Relaxed structures from a DFT study of Co substituting for Al at the Σ3 (112)[1-10] symmetric tilt grain boundary in CsCl-type IrAl

They can include metastable forms and reference structures, such as a clean host or a free molecule. Learned potentials proposed many of the starting structures, and made any amorphous part.

A periodic cell (Al79CoIr80, net moment 2.1 μB), relaxed in r2SCAN with the first 24 atoms held:
160
Lattice="8.4672 5.1851 0 -8.4672 5.1851 0 0 0 24.7844" pbc="T T T"
Ir -2.117 1.778 0
Ir 2.117 1.778 0
Al -6.35 4.373 0
Al -2.117 4.373 0
Al 2.117 4.373 0
Al 6.35 4.373 0
Ir -2.117 6.963 0
Ir 2.117 6.963 0
Al 0 0.901 1.334
Al -4.234 6.087 1.334
Al 0 6.087 1.334
Al 4.234 6.087 1.334
Ir -4.233 3.48 1.367
Ir 0 3.48 1.367
Ir 4.233 3.48 1.367
Ir 0 8.665 1.367
Al 0 0.901 23.45
Ir -4.233 3.48 23.418
Ir 0 3.48 23.418
Ir 4.233 3.48 23.418
Al -4.234 6.087 23.45
Al 0 6.087 23.45
Al 4.234 6.087 23.45
Ir 0 8.665 23.418
Al -2.117 2.604 2.495
Al 2.117 2.603 2.497
Ir -6.351 5.204 2.524
Ir -2.117 5.205 2.524
Ir 2.116 5.203 2.523
Ir 6.349 5.203 2.523
Al -2.118 7.788 2.497
Al 2.117 7.789 2.495
Al -4.234 4.338 3.748
Al 0 4.336 3.748
Al 4.233 4.335 3.749
Al -0.002 9.521 3.748
Ir 0 1.739 3.777
Ir -4.234 6.926 3.782
Ir -0.001 6.925 3.777
Ir 4.233 6.926 3.775
Ir -2.117 3.47 4.974
Ir 2.117 3.466 4.98
Al -6.35 6.058 4.974
Al -2.117 6.058 4.974
Al 2.117 6.056 4.967
Al 6.35 6.056 4.967
Ir -2.118 8.651 4.98
Ir 2.116 8.655 4.975
Ir -0.003 0.005 6.196
Al -4.233 2.602 6.197
Al 0.001 2.599 6.199
Al 4.234 2.603 6.219
Ir -4.234 5.194 6.199
Ir 0.003 5.19 6.196
Ir 4.234 5.196 6.192
Al -0.001 7.784 6.199
Ir -2.115 1.738 7.404
Ir 2.11 1.729 7.422
Al -6.353 4.329 7.428
Al -2.113 4.329 7.429
Al 2.124 4.327 7.433
Al 6.344 4.327 7.433
Ir -2.108 6.914 7.422
Ir 2.116 6.923 7.403
Ir -4.233 3.465 8.609
Ir 0.005 3.455 8.616
Ir 4.235 3.459 8.616
Ir -0.003 8.64 8.616
Al -0.01 0.86 8.655
Al 0.013 6.045 8.655
Al 4.235 6.038 8.654
Al -4.233 6.058 8.655
Al -2.113 2.599 9.893
Al 2.146 2.627 9.931
Ir -6.356 5.182 9.865
Ir -2.109 5.183 9.866
Ir 2.134 5.195 9.852
Ir 6.338 5.196 9.853
Al -2.146 7.812 9.932
Al 2.115 7.784 9.893
Ir -0.002 1.718 11.026
Ir -4.235 6.895 11.039
Ir 0.003 6.902 11.025
Ir 4.235 6.94 11.003
Al -4.234 4.305 11.054
Al 0.008 4.302 11.057
Al -0.007 9.486 11.057
Co 4.234 4.335 11.225
Ir 2.011 3.348 12.436
Ir -2.122 3.397 12.394
Al -6.35 5.976 12.391
Al -2.117 5.978 12.391
Al 2.137 5.955 12.364
Al 6.331 5.956 12.365
Ir -2.019 8.535 12.437
Ir 2.111 8.581 12.394
Al 4.234 4.25 13.666
Al -4.233 4.262 13.721
Al -0.009 4.272 13.726
Ir 4.235 6.861 13.734
Al 0.009 9.457 13.726
Ir -0.013 1.684 13.756
Ir -4.232 6.865 13.757
Ir 0.015 6.87 13.756
Al -2.12 2.56 14.879
Al 2.116 2.563 14.885
Ir -6.352 5.147 14.921
Ir -2.113 5.147 14.921
Ir 2.125 5.15 14.911
Ir 6.344 5.15 14.911
Al -2.114 7.748 14.885
Al 2.122 7.745 14.879
Al -0.005 0.834 16.132
Al -4.232 6.021 16.133
Al 0.008 6.019 16.132
Al 4.235 6.016 16.125
Ir -4.233 3.426 16.163
Ir 0 3.429 16.171
Ir 4.234 3.433 16.157
Ir 0.001 8.614 16.171
Al 2.12 4.305 17.35
Ir -2.118 1.709 17.37
Ir 2.117 1.708 17.367
Al -6.35 4.304 17.356
Al -2.115 4.304 17.356
Al 6.349 4.305 17.35
Ir -2.116 6.893 17.367
Ir 2.119 6.894 17.369
Al 0 2.58 18.586
Ir -4.233 5.171 18.584
Ir 0.001 5.173 18.586
Ir 4.234 5.172 18.585
Al -4.233 7.767 18.579
Al 0.001 7.765 18.586
Al 4.234 7.764 18.585
Ir -0.001 10.358 18.586
Ir -2.117 3.452 19.806
Ir 2.117 3.451 19.803
Al -6.35 6.04 19.815
Al -2.116 6.04 19.815
Al 2.117 6.04 19.815
Al 6.35 6.04 19.815
Ir -2.117 8.636 19.803
Ir 2.117 8.637 19.806
Ir 0 1.728 21.006
Al -4.234 4.325 21.037
Al 0 4.324 21.037
Al 4.233 4.324 21.036
Ir -4.234 6.914 21.004
Ir 0 6.913 21.006
Ir 4.234 6.914 21.006
Al -0.001 9.509 21.037
Al -2.116 2.597 22.289
Al 2.117 2.597 22.288
Ir -6.35 5.197 22.259
Ir -2.117 5.198 22.26
Ir 2.117 5.197 22.259
Ir 6.35 5.197 22.259
Al -2.117 7.782 22.288
Al 2.117 7.782 22.289

A periodic cell (Al79CoIr80, net moment 2.9 μB), relaxed in r2SCAN with the first 24 atoms held:
160
Lattice="8.4672 5.1851 0 -8.4672 5.1851 0 0 0 24.7844" pbc="T T T"
Ir -2.117 1.778 0
Ir 2.117 1.778 0
Al -6.35 4.373 0
Al -2.117 4.373 0
Al 2.117 4.373 0
Al 6.35 4.373 0
Ir -2.117 6.963 0
Ir 2.117 6.963 0
Al 0 0.901 1.334
Al -4.234 6.087 1.334
Al 0 6.087 1.334
Al 4.234 6.087 1.334
Ir -4.233 3.48 1.367
Ir 0 3.48 1.367
Ir 4.233 3.48 1.367
Ir 0 8.665 1.367
Al 0 0.901 23.45
Ir -4.233 3.48 23.418
Ir 0 3.48 23.418
Ir 4.233 3.48 23.418
Al -4.234 6.087 23.45
Al 0 6.087 23.45
Al 4.234 6.087 23.45
Ir 0 8.665 23.418
Al -2.117 2.601 2.496
Al 2.117 2.6 2.496
Ir -6.351 5.2 2.523
Ir -2.117 5.201 2.526
Ir 2.116 5.2 2.523
Ir 6.35 5.201 2.522
Al -2.117 7.785 2.498
Al 2.117 7.785 2.496
Al -4.234 4.331 3.749
Al 0 4.331 3.749
Al 4.234 4.33 3.747
Al -0.001 9.515 3.747
Ir -0.001 1.734 3.775
Ir -4.234 6.918 3.777
Ir 0 6.918 3.777
Ir 4.234 6.919 3.775
Ir -2.117 3.459 4.977
Ir 2.118 3.457 4.977
Al -6.352 6.046 4.969
Al -2.117 6.05 4.976
Al 2.119 6.046 4.969
Al 6.35 6.047 4.969
Ir -2.117 8.647 4.976
Ir 2.115 8.642 4.977
Al 0.001 2.588 6.198
Ir -4.238 5.178 6.197
Ir 0.005 5.179 6.197
Ir 4.237 5.183 6.192
Ir 8.464 5.183 6.192
Al -4.231 7.773 6.199
Al -0.002 7.773 6.2
Al 4.233 7.774 6.198
Ir -2.116 1.724 7.409
Ir 2.116 1.716 7.413
Al -6.351 4.317 7.429
Al -2.116 4.319 7.431
Al 2.12 4.316 7.429
Ir -2.116 6.902 7.405
Ir 2.12 6.901 7.413
Al 6.351 4.298 7.455
Al 0.001 0.85 8.646
Ir -4.236 3.446 8.614
Ir 0.005 3.446 8.614
Ir 4.218 3.448 8.606
Al 4.235 6.034 8.647
Ir 0.018 8.633 8.607
Al -4.213 6.05 8.659
Al -0.018 6.05 8.66
Al -2.116 2.587 9.897
Al 2.12 2.58 9.897
Ir -6.354 5.165 9.871
Ir -2.116 5.153 9.875
Ir 2.124 5.165 9.871
Ir 6.353 5.199 9.864
Co -2.115 7.778 9.914
Al 2.116 7.764 9.897
Ir 0.004 1.706 11.03
Al 4.267 4.254 11.037
Ir -4.253 6.872 11.04
Ir 0.022 6.872 11.041
Ir 4.232 6.891 11.03
Al -0.032 9.439 11.037
Al -4.237 4.28 11.055
Al 0.003 4.28 11.055
Ir -2.121 3.404 12.397
Ir 2.111 3.405 12.395
Al -6.35 5.993 12.386
Al -2.116 6.015 12.362
Al 2.119 5.993 12.386
Al 6.352 5.997 12.387
Ir -2.12 8.602 12.426
Ir 2.114 8.59 12.395
Al -4.232 4.29 13.721
Al 0 4.29 13.721
Al 4.234 4.29 13.716
Al 0.001 9.475 13.716
Ir 0.003 1.709 13.758
Ir -4.232 6.894 13.762
Ir 0.002 6.894 13.763
Ir 4.234 6.894 13.758
Al -2.115 2.588 14.885
Al 2.119 2.587 14.884
Ir -6.35 5.171 14.914
Ir -2.115 5.173 14.912
Ir 2.119 5.171 14.914
Ir 6.352 5.174 14.917
Al -2.115 7.772 14.887
Al 2.117 7.771 14.884
Al 0.002 0.855 16.136
Al -4.232 6.04 16.136
Al 0.002 6.04 16.137
Al 4.235 6.04 16.136
Ir -4.233 3.452 16.168
Ir 0.002 3.452 16.168
Ir 4.235 3.452 16.169
Ir 0.001 8.637 16.169
Ir -2.115 1.726 17.368
Ir 2.118 1.725 17.369
Al -6.35 4.322 17.356
Al -2.116 4.323 17.354
Al 2.118 4.322 17.356
Al 6.351 4.322 17.357
Ir -2.116 6.911 17.369
Ir 2.118 6.911 17.369
Ir 0.001 0.002 18.588
Al -4.233 2.594 18.587
Al 0.001 2.594 18.587
Al 4.234 2.594 18.587
Ir -4.233 5.186 18.587
Ir 0.001 5.186 18.587
Ir 4.234 5.187 18.588
Al 0.001 7.779 18.587
Ir -2.117 3.462 19.805
Ir 2.117 3.462 19.805
Al -6.35 6.051 19.817
Al -2.116 6.051 19.817
Al 2.117 6.051 19.817
Al 6.351 6.051 19.817
Ir -2.117 8.647 19.806
Ir 2.117 8.647 19.805
Ir 0 1.736 21.006
Al -4.234 4.332 21.038
Al 0 4.332 21.038
Al 4.233 4.332 21.038
Ir -4.234 6.921 21.006
Ir 0 6.921 21.006
Ir 4.234 6.921 21.006
Al 0 9.517 21.038
Al -2.116 2.602 22.29
Al 2.117 2.602 22.29
Ir -6.35 5.201 22.26
Ir -2.117 5.202 22.26
Ir 2.117 5.202 22.26
Ir 6.351 5.202 22.26
Al -2.117 7.787 22.29
Al 2.117 7.787 22.29

A periodic cell (Al79CoIr80, net moment 2.3 μB), relaxed in r2SCAN with the first 24 atoms held:
160
Lattice="8.4672 5.1851 0 -8.4672 5.1851 0 0 0 24.7844" pbc="T T T"
Ir -2.117 1.778 0
Ir 2.117 1.778 0
Al -6.35 4.373 0
Al -2.117 4.373 0
Al 2.117 4.373 0
Al 6.35 4.373 0
Ir -2.117 6.963 0
Ir 2.117 6.963 0
Al 0 0.901 1.334
Al -4.234 6.087 1.334
Al 0 6.087 1.334
Al 4.234 6.087 1.334
Ir -4.233 3.48 1.367
Ir 0 3.48 1.367
Ir 4.233 3.48 1.367
Ir 0 8.665 1.367
Al 0 0.901 23.45
Ir -4.233 3.48 23.418
Ir 0 3.48 23.418
Ir 4.233 3.48 23.418
Al -4.234 6.087 23.45
Al 0 6.087 23.45
Al 4.234 6.087 23.45
Ir 0 8.665 23.418
Al -2.117 2.601 2.494
Al 2.116 2.601 2.495
Ir -6.351 5.201 2.523
Ir -2.118 5.201 2.523
Ir 2.116 5.201 2.524
Ir 6.349 5.202 2.522
Al -2.117 7.786 2.494
Al 2.117 7.786 2.494
Al -4.235 4.331 3.746
Al 0 4.331 3.746
Al 4.232 4.331 3.746
Al 0 9.517 3.746
Ir -0.001 1.735 3.777
Ir -4.235 6.92 3.776
Ir 0 6.92 3.776
Ir 4.233 6.92 3.777
Ir -2.117 3.46 4.977
Ir 2.116 3.459 4.978
Al -6.351 6.049 4.968
Al -2.117 6.05 4.966
Al 2.117 6.049 4.968
Al 6.35 6.05 4.967
Ir -2.117 8.649 4.972
Ir 2.116 8.645 4.977
Al 0 2.591 6.2
Ir -8.467 5.184 6.195
Ir -4.235 5.182 6.193
Ir 0.002 5.182 6.193
Ir 4.233 5.184 6.195
Al -4.234 7.776 6.195
Al 0 7.777 6.195
Al 4.234 7.775 6.199
Ir -2.116 1.721 7.414
Ir 2.119 1.721 7.414
Al -6.35 4.317 7.43
Al -2.116 4.315 7.424
Al 2.117 4.316 7.431
Al 6.351 4.316 7.426
Ir -2.116 6.915 7.397
Ir 2.116 6.906 7.413
Ir -4.238 3.441 8.616
Ir 0.006 3.441 8.617
Ir 4.235 3.445 8.612
Al -4.236 6.037 8.644
Al 0.005 6.037 8.643
Ir 0.001 8.631 8.611
Al 0.005 0.848 8.651
Al 4.23 6.032 8.651
Ir -2.115 5.186 9.81
Al -2.117 2.584 9.897
Al 2.127 2.576 9.915
Ir -6.344 5.161 9.869
Ir 2.113 5.161 9.869
Ir 6.352 5.163 9.862
Al -2.117 7.761 9.909
Al 2.111 7.761 9.912
Ir 0.006 1.696 11.026
Ir -4.225 6.883 11.029
Ir -0.006 6.889 11.022
Ir 4.227 6.878 11.026
Al -4.192 4.295 11.07
Al -0.049 4.298 11.071
Al 4.223 4.274 11.06
Al 0.008 9.462 11.06
Ir -2.136 3.278 12.39
Ir 2.057 3.413 12.392
Co -2.095 5.87 12.394
Al 6.351 5.94 12.393
Al -6.343 5.996 12.393
Al 2.107 5.996 12.393
Ir -2.121 8.569 12.392
Ir 2.153 8.598 12.392
Al -4.191 4.295 13.716
Al -0.05 4.298 13.715
Al 4.224 4.275 13.726
Al 0.009 9.462 13.727
Ir 0.006 1.696 13.76
Ir -4.225 6.883 13.757
Ir -0.005 6.89 13.764
Ir 4.228 6.878 13.759
Al -2.116 2.586 14.887
Al 2.127 2.576 14.871
Ir -6.344 5.162 14.917
Ir 2.112 5.161 14.916
Ir 6.351 5.163 14.923
Al -2.117 7.763 14.877
Al 2.111 7.762 14.873
Ir -2.116 5.187 14.976
Al 0.005 0.849 16.135
Al -4.236 6.038 16.142
Al 0.005 6.038 16.143
Al 4.23 6.034 16.135
Ir -4.238 3.442 16.169
Ir 0.006 3.442 16.168
Ir 4.235 3.446 16.174
Ir 0.001 8.632 16.174
Ir -2.116 1.721 17.372
Ir 2.119 1.721 17.371
Al -6.35 4.317 17.355
Al -2.116 4.316 17.362
Al 2.117 4.317 17.355
Al 6.351 4.317 17.359
Ir -2.116 6.915 17.389
Ir 2.116 6.906 17.372
Al 0 2.591 18.585
Al 4.234 2.592 18.59
Ir -8.466 5.184 18.59
Ir -4.235 5.182 18.592
Ir 0.002 5.182 18.592
Ir 4.233 5.184 18.59
Al 0 7.777 18.59
Al 4.234 7.776 18.586
Ir -2.117 3.46 19.808
Ir 2.117 3.46 19.808
Al -6.351 6.049 19.817
Al 2.117 6.049 19.817
Al 6.35 6.05 19.818
Al -2.117 6.05 19.819
Ir -2.117 8.649 19.813
Ir 2.117 8.645 19.808
Ir 0 1.735 21.008
Al -4.234 4.33 21.039
Al 0 4.33 21.039
Al 4.233 4.331 21.039
Ir -4.234 6.92 21.009
Ir 0.001 6.92 21.009
Ir 4.234 6.92 21.008
Al 0 9.516 21.039
Al -2.116 2.601 22.29
Al 2.116 2.601 22.29
Ir -6.35 5.201 22.261
Ir -2.117 5.201 22.262
Ir 2.117 5.201 22.261
Ir 6.351 5.202 22.263
Al -2.117 7.786 22.291
Al 2.117 7.786 22.29

A slab (Al79CoIr80, net moment 2.5 μB), relaxed in r2SCAN with the first 24 atoms held:
160
Lattice="8.4672 5.1851 0 -8.4672 5.1851 0 0 0 36.31" pbc="T T F"
Al -0.002 0.932 17.431
Ir -4.236 3.514 17.407
Ir -0.002 3.514 17.407
Ir 4.231 3.514 17.407
Al -4.236 6.117 17.431
Al -0.002 6.117 17.431
Al 4.231 6.117 17.431
Ir -0.002 8.699 17.407
Ir -2.119 1.817 18.763
Ir 2.114 1.817 18.763
Al -6.353 4.407 18.77
Al -2.119 4.407 18.77
Al 2.114 4.407 18.77
Al 6.348 4.407 18.77
Ir -2.119 7.002 18.763
Ir 2.114 7.002 18.763
Al -0.002 0.924 20.101
Ir -4.236 3.503 20.126
Ir -0.002 3.503 20.126
Ir 4.231 3.503 20.126
Al -4.236 6.109 20.101
Al -0.002 6.109 20.101
Al 4.231 6.109 20.101
Ir -0.002 8.688 20.126
Al -6.347 5.969 6.526
Al -2.123 5.969 6.526
Al 2.123 5.975 6.496
Al 6.345 5.975 6.496
Ir -2.116 3.363 6.679
Ir 2.098 3.387 6.654
Ir 2.114 8.549 6.682
Ir -2.105 8.572 6.654
Co -4.235 4.322 7.374
Al -0.006 4.318 7.528
Al 4.229 4.297 7.502
Al -0.001 9.504 7.524
Ir -0.012 1.679 7.672
Ir -4.237 6.832 7.706
Ir 0.009 6.866 7.671
Ir 4.233 6.872 7.667
Al -2.131 2.587 8.941
Al 2.112 2.577 8.924
Al -2.119 7.762 8.924
Al 2.126 7.772 8.942
Ir -6.356 5.178 8.978
Ir -2.12 5.179 8.979
Ir 2.113 5.18 8.964
Ir 6.346 5.179 8.964
Al 0.002 0.88 10.067
Ir 4.23 3.484 10.144
Al -4.238 6.059 10.079
Al -0.01 6.065 10.067
Al 4.23 6.075 10.066
Ir -4.238 3.483 10.165
Ir 0.002 3.477 10.161
Ir -0.009 8.661 10.161
Al 2.115 4.336 11.349
Al 6.346 4.336 11.35
Ir -2.114 1.738 11.374
Ir 2.113 1.747 11.38
Al -6.355 4.337 11.353
Al -2.119 4.336 11.353
Ir -2.12 6.932 11.381
Ir 2.106 6.923 11.375
Al -4.237 2.625 12.542
Ir -0.003 0.033 12.589
Al -0.003 2.622 12.557
Al 4.23 2.625 12.55
Ir -4.238 5.222 12.59
Ir -0.005 5.218 12.589
Ir 4.229 5.218 12.581
Al -0.004 7.808 12.558
Ir -2.122 3.489 13.799
Ir 2.114 3.491 13.801
Al -6.354 6.08 13.804
Al -2.12 6.08 13.804
Al 2.114 6.079 13.803
Al 6.346 6.079 13.803
Ir -2.121 8.677 13.801
Ir 2.114 8.674 13.799
Ir -0.004 1.772 15.001
Al -4.237 4.364 15.018
Al -0.004 4.364 15.018
Al 4.23 4.365 15.017
Ir -4.237 6.957 14.999
Ir -0.004 6.957 15
Ir 4.23 6.957 14.996
Al -0.003 9.55 15.018
Ir -6.353 5.232 16.249
Ir -2.12 5.232 16.249
Ir 2.114 5.232 16.248
Ir 6.347 5.232 16.249
Al -2.12 2.634 16.272
Al 2.115 2.634 16.272
Al -2.12 7.819 16.272
Al 2.115 7.819 16.272
Al -2.119 2.627 21.269
Al 2.114 2.627 21.269
Ir -6.353 5.228 21.278
Ir -2.12 5.228 21.278
Ir 2.114 5.228 21.278
Ir 6.348 5.228 21.278
Al -2.119 7.812 21.269
Al 2.114 7.812 21.269
Ir -0.004 1.754 22.534
Al -4.237 4.35 22.512
Al -0.003 4.35 22.512
Al 4.23 4.35 22.512
Ir -4.237 6.939 22.534
Ir -0.003 6.939 22.534
Ir 4.23 6.939 22.534
Al -0.004 9.535 22.512
Ir -2.121 3.487 23.723
Ir 2.112 3.487 23.723
Al -6.354 6.07 23.748
Al -2.12 6.07 23.748
Al 2.114 6.07 23.748
Al 6.347 6.07 23.748
Ir -2.121 8.672 23.723
Ir 2.112 8.672 23.723
Ir -0.004 0.002 24.944
Ir -4.238 5.187 24.944
Ir -0.004 5.187 24.944
Ir 4.229 5.187 24.944
Al -4.237 2.6 24.966
Al -0.003 2.6 24.966
Al 4.23 2.6 24.966
Al -0.003 7.785 24.966
Ir -2.121 1.741 26.157
Ir 2.113 1.741 26.157
Al -6.354 4.329 26.24
Al -2.12 4.329 26.24
Al 2.113 4.329 26.24
Al 6.347 4.329 26.24
Ir -2.121 6.926 26.157
Ir 2.113 6.926 26.157
Al -0.003 0.839 27.388
Ir -4.237 3.436 27.351
Ir -0.004 3.436 27.351
Ir 4.23 3.436 27.351
Al -4.236 6.024 27.388
Al -0.003 6.024 27.388
Al 4.231 6.024 27.388
Ir -0.004 8.621 27.351
Ir -6.35 5.107 28.639
Ir -2.116 5.107 28.639
Ir 2.117 5.107 28.639
Ir 6.351 5.107 28.639
Al -2.119 2.564 28.804
Al 2.114 2.564 28.804
Al -2.119 7.749 28.804
Al 2.114 7.749 28.804
Ir -0.001 1.634 29.66
Ir -4.234 6.819 29.66
Ir -0.001 6.819 29.66
Ir 4.233 6.819 29.659
Al -4.233 4.23 29.813
Al 0.001 4.23 29.812
Al 4.234 4.23 29.812
Al 0.001 9.415 29.813

A slab (Al79CoIr80, net moment 2.5 μB), relaxed in r2SCAN with the first 24 atoms held:
160
Lattice="8.4672 5.1851 0 -8.4672 5.1851 0 0 0 36.31" pbc="T T F"
Al -0.002 0.932 17.431
Ir -4.236 3.514 17.407
Ir -0.002 3.514 17.407
Ir 4.231 3.514 17.407
Al -4.236 6.117 17.431
Al -0.002 6.117 17.431
Al 4.231 6.117 17.431
Ir -0.002 8.699 17.407
Ir -2.119 1.817 18.763
Ir 2.114 1.817 18.763
Al -6.353 4.407 18.77
Al -2.119 4.407 18.77
Al 2.114 4.407 18.77
Al 6.348 4.407 18.77
Ir -2.119 7.002 18.763
Ir 2.114 7.002 18.763
Al -0.002 0.924 20.101
Ir -4.236 3.503 20.126
Ir -0.002 3.503 20.126
Ir 4.231 3.503 20.126
Al -4.236 6.109 20.101
Al -0.002 6.109 20.101
Al 4.231 6.109 20.101
Ir -0.002 8.688 20.126
Al -6.35 5.965 6.5
Al -2.117 5.965 6.5
Al 2.117 5.965 6.5
Al 6.351 5.965 6.5
Ir -2.118 3.369 6.652
Ir 2.115 3.369 6.652
Ir -2.118 8.555 6.652
Ir 2.115 8.555 6.652
Al -4.236 4.299 7.505
Al -0.003 4.299 7.505
Al 4.231 4.299 7.505
Al -0.003 9.484 7.505
Ir 0 1.657 7.675
Ir -4.234 6.843 7.675
Ir 0 6.843 7.675
Ir 4.233 6.843 7.675
Al -2.12 2.575 8.923
Al 2.114 2.575 8.923
Al -2.12 7.76 8.923
Al 2.114 7.76 8.923
Ir -6.354 5.171 8.963
Ir -2.121 5.171 8.963
Ir 2.113 5.171 8.963
Ir 6.346 5.171 8.963
Al -0.004 0.876 10.071
Al -4.237 6.061 10.071
Al -0.004 6.061 10.071
Al 4.23 6.061 10.071
Ir -4.238 3.475 10.155
Ir -0.004 3.475 10.155
Ir 4.229 3.475 10.155
Ir -0.004 8.66 10.155
Al -6.354 4.333 11.349
Al -2.12 4.333 11.349
Al 2.113 4.333 11.349
Al 6.347 4.333 11.349
Ir -2.121 1.738 11.372
Ir 2.112 1.738 11.372
Ir -2.121 6.923 11.372
Ir 2.112 6.923 11.372
Ir -0.004 0.031 12.587
Al -4.237 2.62 12.553
Al -0.003 2.62 12.553
Al 4.23 2.62 12.553
Ir -4.238 5.216 12.587
Ir -0.004 5.216 12.587
Ir 4.229 5.216 12.587
Al -0.004 7.805 12.553
Ir -2.121 3.487 13.798
Ir 2.113 3.487 13.797
Al -6.354 6.077 13.802
Al -2.12 6.077 13.802
Al 2.113 6.077 13.802
Al 6.347 6.077 13.802
Ir -2.121 8.672 13.798
Ir 2.113 8.672 13.797
Ir -0.003 1.771 14.999
Al -4.237 4.363 15.017
Al -0.003 4.363 15.017
Al 4.23 4.363 15.017
Ir -4.237 6.956 14.999
Ir -0.004 6.956 14.999
Ir 4.23 6.956 14.999
Al -0.003 9.548 15.018
Ir -6.353 5.231 16.248
Ir -2.12 5.231 16.248
Ir 2.114 5.231 16.248
Ir 6.347 5.231 16.248
Al -2.119 2.633 16.271
Al 2.114 2.633 16.271
Al -2.119 7.818 16.271
Al 2.114 7.818 16.271
Al -2.119 2.627 21.269
Al 2.115 2.626 21.269
Ir -6.353 5.227 21.28
Ir -2.119 5.227 21.279
Ir 2.114 5.228 21.277
Ir 6.348 5.228 21.277
Al -2.12 7.811 21.269
Al 2.114 7.812 21.269
Ir -0.003 1.754 22.533
Al -4.237 4.352 22.511
Al -0.003 4.351 22.513
Al 4.23 4.351 22.511
Ir -4.237 6.942 22.535
Ir -0.004 6.939 22.533
Ir 4.23 6.941 22.531
Al -0.004 9.536 22.513
Ir -2.12 3.487 23.723
Ir 2.113 3.487 23.723
Al -6.354 6.071 23.749
Al -2.12 6.071 23.749
Al 2.113 6.07 23.746
Al 6.348 6.07 23.746
Ir -2.122 8.672 23.723
Ir 2.112 8.672 23.723
Ir -4.237 5.191 24.939
Ir -0.002 5.188 24.945
Ir 4.23 5.192 24.936
Ir 8.461 5.187 24.945
Al -4.237 2.603 24.965
Al -0.001 2.601 24.966
Al 4.23 2.603 24.978
Al -0.005 7.786 24.966
Ir -2.116 1.743 26.153
Ir 2.106 1.738 26.158
Al -6.355 4.329 26.236
Al -2.119 4.33 26.236
Al 2.118 4.328 26.24
Al 6.342 4.328 26.239
Ir -2.112 6.923 26.159
Ir 2.11 6.928 26.152
Ir -4.237 3.441 27.341
Ir 0 3.44 27.348
Ir 4.229 3.434 27.346
Ir -0.008 8.626 27.348
Al -0.014 0.837 27.4
Al -4.236 6.024 27.384
Al 0.008 6.022 27.4
Al 4.23 6.024 27.374
Ir -6.35 5.105 28.629
Ir -2.119 5.103 28.629
Ir 2.142 5.12 28.634
Ir 6.322 5.119 28.632
Al -2.118 2.57 28.792
Al 2.131 2.578 28.803
Al -2.136 7.762 28.802
Al 2.11 7.758 28.79
Ir 4.228 6.806 29.649
Ir 0.007 1.665 29.658
Ir -4.235 6.769 29.658
Ir -0.01 6.849 29.658
Al -4.235 4.212 29.822
Al 0.015 4.255 29.804
Al -0.016 9.44 29.802
Co 4.235 4.212 29.868
